DFT results

tetragonal ordered Sr0.5Ca0.5Zr0.5Ti0.5O3 in No. 82 | r2SCAN meta-GGA (remark: doubtful: it includes the strain energy of another functional's geometry) | mixing energy relative to Sr2ZrTiO6 and Ca2ZrTiO6 in the I4/m structure: 3.061 meV/atom